Computed values

r2SCAN run on MgGaAlO₄ in Imma, interstitial He atom finished: binding energy of one added He atom = -1.67 eV, volume that one added He atom takes up = 3.2 Å³, change of the cell's net moment with one He atom added = 0.00 μB
r2SCAN run on Sc4RuPd3 in P4/mmm, interstitial He finished: binding energy of one added He atom = -2.67 eV, volume that one added He atom takes up = 8.3 Å³, change of the cell's net moment with one He atom added = 0.00 μB
r2SCAN run on Sc₈ThGe₂S₈ in P2/m, interstitial He atom finished: binding energy of one added He atom = -0.27 eV, volume that one added He atom takes up = 2.5 Å³, change of the cell's net moment with one He atom added = 0.00 μB
PBEsol run on La₂CeYTi₂O₁₀ in Pm, interstitial He atom finished: binding energy of one added He atom = -0.48 eV, volume that one added He atom takes up = 3.4 Å³, change of the cell's net moment with one He atom added = 0.00 μB
r2SCAN run on LuTi5Pt5AuGe6 in R3m, interstitial He finished: binding energy of one added He atom = -1.18 eV, volume that one added He atom takes up = 2.8 Å³, change of the cell's net moment with one He atom added = 0.00 μB
r2SCAN run on HfNiAs in P6₃/mmc, interstitial He atom (remark: in a cell of 36 atoms) finished: binding energy of one added He atom = -1.55 eV, volume that one added He atom takes up = 3.4 Å³
r2SCAN run on CaHf₇S₁₂ in C2/m, interstitial He atom finished: binding energy of one added He atom = -0.26 eV, volume that one added He atom takes up = 5.0 Å³, change of the cell's net moment with one He atom added = 0.00 μB
r2SCAN run on β''-alumina-type Na₂NiAl₁₀O₁₇, interstitial He atom finished: binding energy of one added He atom = -0.37 eV, volume that one added He atom takes up = -0.1 Å³, change of the cell's net moment with one He atom added = 0.00 μB
r2SCAN run on GdTi₄C₂O₄ in Cmcm, interstitial He atom finished: binding energy of one added He atom = -2.46 eV, volume that one added He atom takes up = 5.9 Å³, change of the cell's net moment with one He atom added = -0.05 μB
r2SCAN run on HfTa₂O₇ in Pnma, interstitial He atom finished: binding energy of one added He atom = -0.63 eV, volume that one added He atom takes up = 3.3 Å³, change of the cell's net moment with one He atom added = 0.00 μB
r2SCAN run on Hf₃AgC₂ in P6₃/mmc, interstitial He atom finished: binding energy of one added He atom = -1.97 eV, volume that one added He atom takes up = 5.2 Å³, change of the cell's net moment with one He atom added = -0.69 μB
r2SCAN run on Sc₂ZrTa₂C₄ in R3̄m, interstitial He atom finished: binding energy of one added He atom = -1.83 eV, volume that one added He atom takes up = 4.7 Å³, change of the cell's net moment with one He atom added = 0.00 μB
r2SCAN run on Sc₂Hf₆N₉ in P3̄1m, interstitial He atom finished: binding energy of one added He atom = -0.68 eV, volume that one added He atom takes up = 1.9 Å³, change of the cell's net moment with one He atom added = 0.00 μB
r2SCAN run on Ta₄Ni₇Al₄ in P4̄3m, interstitial He atom finished: binding energy of one added He atom = -2.12 eV, volume that one added He atom takes up = 3.9 Å³, change of the cell's net moment with one He atom added = 0.00 μB
r2SCAN run on Rh₂HfIn in I4/mmm, interstitial He atom (remark: in a cell of 16 atoms) finished: binding energy of one added He atom = -4.11 eV, volume that one added He atom takes up = 10.6 Å³
r2SCAN run on K2TiO3 in Cmce, interstitial He (remark: in a cell of 24 atoms) finished: binding energy of one added He atom = -0.34 eV, volume that one added He atom takes up = 8.4 Å³